{"compound": "additional Ir atom in carbon-doped oxide (SiCOH) with one methyl per Si atom", "system": "q = +2, ensemble mean over amorphous models, lowest-energy site in each", "method": "r2SCAN meta-GGA", "remark": "this method missed its lab check; the glass is a bond-switching model", "distance from Ir to its nearest neighbor [Å]": 2.03}
{"compound": "elemental tantalum", "space_group": "Im-3m", "system": "Ir_Ta at the 1/2⟨111⟩ edge dislocation, dislocation with b = 1/2⟨111⟩ lying along ⟨112⟩ in the (110) slip plane, defect–image distance 8.0 Å along the line", "method": "DFT (PBEsol)", "nearest-neighbor distance of Ir in the bulk [Å]": 2.80, "Löwdin atomic charge on Ir (bulk) [e]": 0.33}
{"compound": "an extra Ir atom in amorphous SiO2 with one OH group to six Si", "system": "charge +1, mean over cells' lowest sites", "method": "r2SCAN meta-GGA", "remark": "this method missed its lab check; the glass is a bond-switching model", "distance from Ir to its nearest neighbor [Å]": 1.54}